At the RPBE level, Cu diffusion along the Σ13 (31-40)[0001] symmetric tilt grain boundary in hcp Ru (remark: the same calculation in r2SCAN missed its lab check) shows a migration barrier of the pair of substitutional Cu and a vacancy on Ru sites (along [0001]) of 1.52 eV, a migration barrier of the pair of substitutional Cu and a vacancy on Ru sites (along [5-720]) of 1.63 eV, a migration barrier of the Cu interstitial or interstitialcy (along [0001]) of 1.41 eV and a migration barrier of the Cu interstitial or interstitialcy (along [5-720]) of 1.80 eV.